Simulation summary

At the PBE0-D3(BJ)/SMD//B3LYP-D4 with 12 explicit outer waters level, the aqueous equilibrium [MoO(OH)3(H2O)] + C3H4O4 ⇌ [MoO(C3H2O4)(OH)(H2O)2] + H2O (ligand, in any protonation state: malonate) (remark: not checked against measurements, and ωB97M-V/SMD's mean absolute error on binding constants is 2.5 log units) shows a decadic logarithm of Keq at 25 °C of 4.9. According to transition-state theory with Eckart tunneling on PBE0-D3(BJ)//ωB97X-D3(BJ), the gas-phase ligand exchange WO2Cl2 + SiH(CH3)3 → WH(O)2Cl + SiCl(CH3)3 (remark: not checked against measurements) has a log10 of the high-pressure-limit rate constant (cm³ molecule⁻¹ s⁻¹) at 100 °C of -24.5, a log10 of the high-pressure-limit rate constant (cm³ molecule⁻¹ s⁻¹) at 200 °C of -22.5, a log10 of the high-pressure-limit rate constant (cm³ molecule⁻¹ s⁻¹) at 300 °C of -21.2 and a log10 of the high-pressure-limit rate constant (cm³ molecule⁻¹ s⁻¹) at 400 °C of -20.2.